According to rev-vdW-DF2, NbW2S5Te (space group Cm) has a formation energy from the elements of -0.9 eV per atom.